Computed values

| compound | symmetry | system | method | remark | highest optical phonon frequency at Γ [cm^-1] | experiment |
|---|---|---|---|---|---|---|
| TiCu2Al3 | #123 | - | PET-OMat-S (machine-learned potential) | without LO-TO splitting | 309 | - |
| open-framework Si (Si24) | Cmcm | -0.8% uniaxial strain along [010] | HSE | without LO-TO splitting | 551 | unstrained Si (diamond, Fd-3m): highest zone-centre phonon = 520.2 cm⁻¹ (single crystal, 298 K, Raman scattering) |